DFT results

According to MACE-MPA-0 (machine-learned potential), TaNbCo6 (space group P4/mmm) has a mixing enthalpy with respect to Pm-3m TaCo3 and Pm-3m NbCo3 of -3.027 meV atom⁻¹.